formula, space group, method, result
Rb2SiS3, "C2/m, no. 12", GW (G0W0@r2SCAN), calculated smallest valence-to-conduction band separation at the same k-point 5.23 eV; spectral weight of the quasiparticle peak at the VBM 0.79; quasi-particle pole strength at the conduction band bottom 0.82; calculated band gap with SOC 5.14 eV; calculated minimum direct band gap with spin-orbit coupling 5.23 eV
AgP2O6, "Cmcm, no. 63", r2SCAN meta-GGA, m*_DOS (electrons) 14 m₀; effective DOS Nc (T = 300 K) 1.3e+21 per cm³; energy offset of the next same-spin conduction band 0.00 eV; hole effective mass mp* 2.0 m₀; valence-band density-of-states effective mass 13 m₀; valence-band effective DOS at 300 K 1.1e+21 per cm³